Computed values

We ran HSE06-D3//r²SCAN+rVV10 on EtNH2 adsorbed on amorphous SiO2 with 4.1 OH per nm² (coverage 0.69 per nm², intact) (remark: the same calculation in r2SCAN+rVV10 missed its lab check; one small patch, and a learned potential made the glass; the surface is metastable, as it has a lower form) and found that its E_ads (negative for stable adsorption) is -1.15 eV.